Simulation summary

| crystal | system | method | remark | result |
|---|---|---|---|---|
| substoichiometric polar Pca2_1 ZrO$_{2}$ with uncompensated oxygen vacancies occupying 1.56% of the O sublattice | mechanically free, Zr$_{32}$O$_{63}$ cell, monodomain, long axis as 1, polarization as 3, sign of P taken from the fluorite reference | DFT-r2SCAN | not checked against measurements | elastic stiffness C$_{11}$ 355 GPa; elastic stiffness C$_{22}$ 380 GPa; elastic stiffness C$_{33}$ 363 GPa; elastic stiffness C$_{23}$ 122 GPa; elastic stiffness C$_{13}$ 103 GPa; elastic stiffness C$_{12}$ 138 GPa |
| wurtzite Al$_{0.67}$Sc$_{0.33}$N in which Mg replaces 8.33% of the cations and O replaces 8.33% of the anions | 0 GPa, Al$_{28}$Sc$_{16}$Mg$_{4}$N$_{44}$O$_{4}$ quasirandom supercell, single configuration, one polar domain | DFT-PBEsol | not checked against measurements | elastic stiffness C$_{11}$ 278 GPa; elastic stiffness C$_{12}$ 148 GPa; elastic stiffness C$_{13}$ 130 GPa; elastic stiffness C$_{33}$ 157 GPa; elastic stiffness C$_{44}$ 98 GPa |
| Gd-doped wurtzite Al$_{0.75}$Sc$_{0.25}$N with Gd on 12.5% of cation sites | 0 GPa, Al$_{30}$Sc$_{12}$Gd$_{6}$N$_{48}$ quasirandom supercell, single configuration, one polar domain | DFT-PBEsol | not checked against measurements | elastic stiffness C$_{11}$ 257 GPa; elastic stiffness C$_{12}$ 141 GPa; elastic stiffness C$_{13}$ 124 GPa; elastic stiffness C$_{33}$ 189 GPa; elastic stiffness C$_{44}$ 86 GPa |
| Mg/Ti co-substituted wurtzite GaN with cation-site fractions of 25% Mg and 25% Ti | 0 GPa, Ga$_{24}$Mg$_{12}$Ti$_{12}$N$_{48}$ quasirandom supercell, single configuration, one polar domain | DFT (LDA) | not checked against measurements | elastic stiffness C$_{11}$ 281 GPa; elastic stiffness C$_{12}$ 136 GPa; elastic stiffness C$_{13}$ 120 GPa; elastic stiffness C$_{33}$ 244 GPa; elastic stiffness C$_{44}$ 74 GPa |
| Li/Si co-substituted wurtzite AlN with cation-site fractions of 4.17% Li and 8.33% Si | 0 GPa, Al$_{42}$Si$_{4}$Li$_{2}$N$_{48}$ quasirandom supercell, single configuration, one polar domain | DFT-PBEsol | not checked against measurements | elastic stiffness C$_{11}$ 364 GPa; elastic stiffness C$_{12}$ 129 GPa; elastic stiffness C$_{13}$ 103 GPa; elastic stiffness C$_{33}$ 345 GPa; elastic stiffness C$_{44}$ 109 GPa |
| Mg-doped wurtzite ZnO with Mg on 16.7% of cation sites | (0001) layer biaxially strained by -1%, one quasi-random Zn$_{40}$Mg$_{8}$O$_{48}$ structure, one polar domain | DFT-PBEsol | not checked against measurements | elastic stiffness C$_{11}$ 202 GPa; elastic stiffness C$_{12}$ 124 GPa; elastic stiffness C$_{13}$ 110 GPa; elastic stiffness C$_{33}$ 224 GPa; elastic stiffness C$_{44}$ 36 GPa |
| wurtzite ZnO with Se on 2.08% of the anion sites | stress-free, Zn48O47Se cell, single domain | DFT (LDA) | not checked against measurements | elastic stiffness C$_{11}$ 216 GPa; elastic stiffness C$_{12}$ 135 GPa; elastic stiffness C$_{13}$ 120 GPa; elastic stiffness C$_{33}$ 234 GPa; elastic stiffness C$_{44}$ 37 GPa |
| polar orthorhombic HfO$_{2}$ (space group 29) with cation-site Al at 6.25% and compensating O vacancies on 1.56% of the O sublattice | stress-free, one Hf$_{30}$Al$_{2}$O$_{63}$ SQS, monodomain, 1 = long axis, 3 = polarization direction with fluorite as the nonpolar reference | DFT (LDA) | not checked against measurements | elastic stiffness C$_{11}$ 370 GPa; elastic stiffness C$_{22}$ 405 GPa; elastic stiffness C$_{33}$ 411 GPa; elastic stiffness C$_{23}$ 141 GPa; elastic stiffness C$_{13}$ 120 GPa; elastic stiffness C$_{12}$ 151 GPa |